{"compound": "(0001) facet of LaF₃", "system": "ligand transfer F* + AlCl3 → Cl* + AlFCl2, which hands Cl to a top La atom (originally bonded to 9 F), simulation cell with a 1.33 nm² cross-section parallel to the surface", "method": "r²SCAN+rVV10", "Cl-La distance at the transition state (a bond that the reaction forms) [Å]": 2.86, "Al-F distance at the transition state (a bond that the reaction forms) [Å]": 1.75, "Al-Cl distance at the transition state (a bond that the reaction breaks) [Å]": 2.80, "lower bound on the transition state's imaginary frequency [cm-1]": 100}